Crystal; Symmetry; System; Method; Remark; Result
bare α-Al2O3(1-102); -; "etch step (*F)2(*O)(*OH)2AlF → the surface without it + AlF3(g) (AlF3 leaving; once the site has reacted with 3 HF), 1.22 nm² cell"; r2SCAN+rVV10; "not checked against measurements; other bonds change too"; "reaction energy for infinitely separated products 4.09 eV; desorption energy E_des of the volatile product 3.68 eV"
Ga dangling bond with two As and one O back-bond near the Al₂O₃/cation-terminated In₀.₅Ga₀.₅As(001) interface; -; 0.5 Å into the In0.5Ga0.5As from interface 2, the lower cation-terminated (001) face of In0.5Ga0.5As against Al2O3, total charge 0, reaction: among the atoms of Ga-H + H′2, a step that breaks In-H and H-H and forms Ga-H, In-O and H-H; HISS; "one path at one site in one model; a more direct path may be much lower; the reactants have a lower arrangement; not checked against measurements"; activation energy of the forward reaction 0.24 eV
cubic SrTiO₃ (strontium titanate); Pm3̄m; (100) facet, cubic perovskite structure, 15.6 Å slab, relaxed in the 1×1 cell, cut between atomic planes 1.95 Å apart, with Sr and O outermost on one side and Ti and O on the other, on the side cut with Ti and O outermost, for the Ti atom 0.09 Å below the outermost atom; DFT (r2SCAN); "in r2SCAN the structure is unstable, or nearly so, even before it's strained; may depend on the slab's thickness"; "outward displacement from the ideal bulk position -0.11 Å; magnitude of the lateral shift from the unrelaxed bulk position 0.09 Å; q_Bader 2.27 e; shortest Ti-O interatomic distance 1.845 Å"
Nb–N hydrolysis step in wet etching of surface-oxidized niobium nitride by pure water (NbO(OH)₂-NHNbO(OH)₂ cluster); -; model with 3 extra explicit waters, bond hydrolysis in pure water; ωB97M-V/C-PCM//B3LYP-D4; "this method missed its lab check; includes the metal's uptake of water; the metal may hold too few waters; forms with a further bridge, which can be much lower, were left out"; "ΔG of the reactant complex vs. separated reactants (25 °C) -107.9 kJ/mol; Gibbs free energy of activation for Nb–N bond cleavage at 25 °C relative to the separated reactants -76.8 kJ/mol; Gibbs free energy of the product complex relative to the separated reactants at 25 °C -152.6 kJ/mol"
uncovered (0001) face of ruthenium; -; C atom (bonded to 2 H, N and C) of intact adsorbed (3-aminopropyl)triethoxysilane, θ = 0.63 nm⁻²; r2SCAN on r2SCAN+rVV10 geometries; -; "net Bader charge of the carbon atom in the ground state 0.32 e; final-state Bader charge of C, including the core-hole charge -0.78 e; Bader electrons gained by the adsorbate upon core-hole creation (overestimates the charge transfer) 0.48"
hydroxylated monoclinic HfO2(001), with 7.6 bridging OH per nm²; -; "surface O atom (bonded to 2 Hf, and to Hf of the adsorbate; 0.3 Å below the adsorbate-free surface's top heavy atom) beside intact adsorbed HfCl4, coverage 0.95 per nm²"; r2SCAN ΔSCF on r2SCAN+rVV10 geometries; "its lab check passed, but had no case like this; partly dissociated, with a bond stretched by over 18%"; "EB(O 1s) (adsorbate-free surface E_vac = 0, calibrated to one experimental line) 535.29 eV; O 1s core-level shift with respect to the substrate line -0.01 eV; O 1s XPS shift due to initial-state effects, measured from the substrate's own peak -0.13 eV; final-state component of the O 1s CLS (referenced to the substrate line) 0.12 eV"
hydroxylated (101) face of α-cristobalite SiO₂ with 4.9 OH nm⁻² present as single silanols; -; "band of the Hf-O stretch of OH bonded to Hf (mixed with the bend of OH bonded to Hf; the 2nd highest in wavenumber of 3 such; one mode per cell) at the reacting site before the step Hf-O-H* + ZnEt2 → Hf-O-ZnEt* + C2H6 (earlier: HfCl4 binds at O-H and loses Cl as HCl, then H2O replaces the grafted group's Cl with OH, releasing HCl (three times)), cell area 1.6 nm²"; DFT (PBEsol); "not checked against measurements; less sure, as it couples to atoms that were held; rough, from few k-points"; infrared band strength per cell, summed over the two in-plane axes 58 km/mol
fivefold site of CrF₃(011̄2); -; top Cr atom (originally bonded to 5 F) carrying 3 CH3 (the surface has 3 F fewer), 1.27 nm² surface cell; r2SCAN+rVV10; "a state may be metastable; includes a rearrangement of the surface"; "QTAIM charge of the Cr atom 1.62 e; overall QTAIM (Bader) charge of the ligands -1.01 e; outward atomic displacement of Cr 1.46 Å; shortest surface bond of the Cr atom 1.88 Å; number of remaining Cr–surface bonds 2"
β-Si3N4(0001) with 6.0 OH and 6.0 NH per nm²; -; "etch step (*N)2SiF2 + HF(g) + NH3(g) → (*N)SiF3 + *NH + NH3(g) (HF breaking the Si-N back bond, with NH3 as the proton's relay; once the site has reacted with 1 HF; the site also has a dative bond to *NH2), 1.50 nm² cell"; r2SCAN+rVV10; "a proton is already shared or passed in the adsorbed state; the saddle covers only a later part of the step; the surface is metastable, as it has a lower form"; ZPE correction to the activation energy from the adsorbed state -0.02 eV
Mo(100) surface carrying 2.5 adsorbed fluorine atoms per nm², with no termination before adsorption; -; 0.79 nm² surface cell; RPBE//r2SCAN+rVV10; "r2SCAN+rVV10 missed its lab check on level shifts; r2SCAN+rVV10's magnetism here may be an artefact"; work function change relative to the unmodified surface 0.43 eV
amorphous ternary oxide containing indium and zinc in a mole ratio of 2 to 1; -; "O atom (bonded to 3 In and 1 Zn; 3.69 Å from the defect) at interstitial H (charge -1; as H on metal; nearest metals In at 1.8 Å, In at 2.1 Å, In at 2.4 Å, Zn at 3.0 Å and Zn at 3.1 Å)"; DFT (r2SCAN); "not checked against measurements; a learned potential made the glass; usually not the lowest form at this charge; without the cell's charged background, about 0.2 eV higher per unit of positive charge; with the core hole its sign may differ"; "initial-state O 1s core-level binding energy shift relative to the O average in the defect-free film -0.73 eV; O 1s BE shift (initial state only, same atom, defective minus pristine) -0.12 eV"
cubic AuAl₂ (purple plague); Fm3̄m; suspended (100)-oriented film, 1.7 nm in thickness,, 11 atomic layers, Al-terminated on both sides, T = 300 K, transport along [011]; PBEsol + non-self-consistent spin-orbit coupling on rescaled r2SCAN geometries; not checked against measurements; "ballistic conductance divided by width (Gb/W) 13.7 G₀/nm; area-specific ballistic conductance G_bal/A 0.626 ×10¹⁵ S/m²; conductance per unit cross section relative to bulk in the ballistic limit 0.941; fraction of bulk conductivity at the same constant scattering time 0.684"
monoclinic (P21/c) ZrO₂ with Al on 3.12% of cation sites and H on 1.56% of anion sites; -; fully relaxed, single Zr₃₁AlO₆₃H SQS; r2SCAN+rVV10; -; "mean Bader net atomic charge on aluminum 2.58 e; mean Bader net atomic charge on zirconium 2.68 e; mean Bader net atomic charge on oxygen -1.35 e; mean Bader net atomic charge on hydrogen -0.62 e"
cleavage of the Si–Br bond in the Si(SiH₃)₃–Br cluster model of halogen-etched silicon by OH⁻ in aqueous solution; -; 6 extra explicit H2O, [etchant] = 1 M, direct route, no adduct; ωB97M-V/SMD//B3LYP-D4; "this method missed its lab check; rough, as its top isn't a saddle"; "maximum Gibbs energy rise from the reactants or any minimum to a later transition state at 25 °C 29.8 kJ/mol; common logarithm of the transition-state theory (TST) rate per bond per second in 1 molar etchant at 25 °C 7.6; log10 k_Eyring (second order, per bond, k in L mol⁻¹ s⁻¹, dilute limit, 25 °C) 7.6"
AlN (aluminum nitride); -; V_Al–Hf_Al complex, charge -2, atom: Hf with 5 N at 1.93 to 2.49 Å, part of the defect; r2SCAN ΔSCF; "such values missed their lab check, which had only other elements; the frozen core may make Hf's shifts 10 to 20% too large"; "Hf 4f core-level binding energy shift relative to substitutional Hf on the Al site in charge state +1 -1.79 eV; Hf 4f initial-state CLS vs. Hf_Al (q = +1) -1.74 eV; final-state contribution to the Hf 4f core-level shift relative to Hf on the Al site in charge state +1 -0.05 eV"
GaAs (gallium arsenide); -; N_As–Ga_As complex, charge +1, spin 1/2, about C1 symmetry, nucleus: Ga with 1 N at 2.03 Å, 1 Ga at 2.46 Å and 2 As at 2.54 to 2.58 Å, 2.46 Å from the atom with the most spin; DD-PBE0 on HSE06 geometries; "rough, as it's sensitive to the k-mesh; the isotropic part lacks core polarization"; "⁶⁹Ga isotropic hyperfine coupling 51.0 MHz; ⁶⁹Ga anisotropic hyperfine parameter b (A∥ = a + 2b) 13.7 MHz"
a free-standing (110) film of 6 cation layers cut from rutile (P42/mnm) SnO2; -; 2×1 cell, bare, doped with 1 Ti for Sn per 43 Å² cell, dopants in the outermost cation layer; one-shot HSE06 on r2SCAN+rVV10 orbitals and geometries; the same calculation in r2SCAN+rVV10 missed its lab check; segregation energy, E(Ti at this site) − E(Ti at film center) -0.639 eV per Ti
monoclinic ZrO2; P21/c; Si on Zr's site next to a vacancy of O, charge +1, spin 1/2, on the O site with 3 Zr at a mean 2.09 Å, about C1 symmetry, nucleus: O with 1 Si at 1.68 Å and 2 Zr at 2.20 to 2.24 Å, 3.78 Å from the atom with the most spin; hybrid DFT (HSE06); this charge is never the stable one; integrated p spin density inside the atomic PAW sphere 0.005 electrons
beta-Ga2O3; C2/m; Pb on Ga's site, on the Ga site with 6 O neighbours at a mean 2.00 Å, net spin 0 μB at charge +1 and 1 μB at charge 0; DFT (r2SCAN); "one charge is never the lowest (negative U); from an extrapolated curve; such barriers missed their lab check, and real ones can be far lower"; "electron capture barrier Eb (classical, CCD, initial charge state q = +1) 0.05 eV; Marcus barrier for electron capture in charge state +1 0.06 eV"
amorphous In-Ga-Zn oxide (In:Ga:Zn = 1:4:1); -; "Ga atom (bonded to 4 O; 3.77 Å from the defect) at an O vacancy with one H 2.6 Å away (charge -1; as H on metal; the missing O was bonded to 1 In and 2 Ga; the metals nearest to the vacant site are Ga at 1.4 Å, In at 1.9 Å, Ga at 2.1 Å, Zn at 3.1 Å and Ga at 3.4 Å)"; LAK on r2SCAN geometries; "such values missed their lab check; a learned potential made the glass; metals trap two of the electrons, and in HSE06 such forms are almost never as stable as charge +1; the sign means little, as η is near 1"; nuclear quadrupole coupling constant C_Q of ⁷¹Ga -19.0 MHz
Si-terminated C49-TiSi₂(021) with Pt in place of one Si atom 0.3 Å below the surface; -; axis setting a < c < b; rev-vdW-DF2; the real surface would probably be partly covered by its own adatoms; "Pt height above the topmost atoms of the clean surface -0.40 Å; distance of Pt from the ideal lattice position 0.50 Å; minimum Pt–Si interatomic distance 2.54 Å; minimum Pt–Ti interatomic distance 2.60 Å; Pt Bader charge -1.04 e; max. host atom displacement 0.29 Å"
reaction cyclo[C(CH3)(NCH3)N(CH3)SiH2]* → SiH2N(C(CH3)(NCH3))(CH3)* on Ni/Si-terminated NiSi(010) (axes b < a < c); -; -; r2SCAN+rVV10//rev-vdW-DF2; "the same calculation in rev-vdW-DF2 missed its lab check; a bond is so stretched that an adsorbate may be little more than its pieces; the barrier may be far too high, as the path may not begin at the reactant's lowest pose; the path may not begin at the reactant's pose"; barrier height from the adsorbed reactant to the transition state 0.37 eV
decomposition of TaF₅* to TaF₄* + F* over silicon-terminated TaSi₂(101̄2) with preadsorbed chlorine (7.9 atoms/nm²); -; surface cell area 1.53 nm²; rev-vdW-DF2; "this method missed its lab check on clean surfaces' barriers; the surface itself rearranges; the layer rearranges into a lower form than its reference; counts from the reactant's rearranged layer; the top may be too high, as its layer is in a higher form than the reactant's; may include a further rebuilding of the surface"; barrier height from the adsorbed reactant to the transition state 1.79 eV
rhombohedral LaAlO3; R-3c; He migration by the interstitial mechanism, path: the lowest for long-range travel, charge 0; DFT (PBEsol); "rough, as the host's stress is far from linear; depends on the cell's size; not checked against measurements"; "lowest principal component of the activation elastic dipole tensor, transition state minus the orientation average of the ground state (positive if the crystal expands) -6.8 eV; second-largest eigenvalue of the migration dipole tensor P_sad − ⟨Pgs⟩, ground state averaged over its orientations, positive sign for dilation -2.4 eV; maximum eigenvalue of the elastic dipole difference P_saddle − ⟨Pgs⟩, with ⟨ ⟩ the average over orientations (positive = expansive) 15.1 eV"
dissociation of adsorbed H₂ into 2 adsorbed H on Al/Rh-terminated RhAl(110) precovered with CH₃ at 8.9 per nm²; -; surface cell area 1.01 nm²; optB88-vdW//rev-vdW-DF2; "the same calculation in rev-vdW-DF2 missed its lab check on clean surfaces' barriers; getting through the layer probably has a higher barrier"; "barrier height from the adsorbed reactant to the transition state 0.30 eV; Ea of the reverse step, with the products adsorbed apart as the reference 0.32 eV; TS energy vs. gas-phase reactant 0.22 eV"
bulk GaP (F-43m) in which 1.56% of the phosphorus sites are occupied by selenium (impurity density 3.9×10²⁰ cm⁻³); -; periodically repeated neutral dopants, lattice constants fixed at the undoped r2SCAN values, no SOC; LAK on r2SCAN geometries; not checked against measurements; computed intrinsic band gap of the host material 2.251 eV
transition state of the gas-phase ligand exchange Rh(EtCp)(CO)2 + AlH3 → RhH(CO)2 + AlH2(EtCp); -; singlet channel, step 1 out of 2; ωB97X-D3(BJ); -; "Al–C distance (bond formed in the reaction) 2.30 Å; Mayer bond order of the Al–C bond formed in the reaction 0.43"
C dangling bond (backed by three Si, a C adatom over a second-layer C) with added Cl near the interface of SiO2 on the polar faces of 4H-SiC; -; a-SiO₂, 0.4 Å from interface 1 with the Si-terminated (0001) face of 4H-SiC; TASK; "one site in one model; one charge is only metastable; a lower structure may be missing; a nearby site is lower; a lower state of another sort isn't counted; the same calculation in HSE06 missed its lab check"; +1/0 CTL referenced to the 4H-SiC VBM -0.15 eV
cubic BN (F-43m) with Si on 1.56% of the N sites (1.3×10²¹ cm⁻³); -; periodic array of neutral dopants, at the undoped r2SCAN lattice, site symmetry 3m, no spin-orbit coupling; TASK on r2SCAN geometries; "not checked against measurements; another form is close in energy, and other methods may prefer it"; "computed mean energy of the majority-spin Si p level in the gap above the valence band edge 1.63 eV; computed bottom of the majority-spin Si p level in the gap above the valence band edge 1.32 eV; computed top of the majority-spin Si p level in the gap above the valence band edge 1.88 eV; electron filling of the majority-spin silicon p level in the bandgap 100 %; percentage of the majority-spin Si p in-gap level residing on the Si atom 26 %"
hexagonal Ti₂AlN; P6₃/mmc; Au_Ti defect; DFT (r2SCAN); not checked against measurements; heat of solution of gold (references: bulk Au and bulk Ti) 2.87 eV
AlClI adsorbed on Al-terminated NiAl(100); -; -; optB88-vdW//rev-vdW-DF2; "the same calculation in rev-vdW-DF2 missed its lab check; some starts fell apart, so it may be short-lived"; E_form using solid Al and HCl, HI and H₂ gases as references -4.05 eV
added carbon atom in amorphous Ru₇₂B₂₈; -; in one cell, at the highest saddle of the easiest endless path, with nearby atoms Ru 1.92, Ru 1.96, Ru 2.01, Ru 2.03, Ru 2.05 Å away; DFT (r2SCAN); "a learned potential made the glass; no mode is imaginary here, as the unstable one also moves the host"; "lowest of the three C vibrational frequencies with host atoms fixed 314 1/cm; frequency of the second-lowest of the three carbon vibrational modes with the host held fixed 585 1/cm; ν_max of the three C modes (host fixed) 792 1/cm"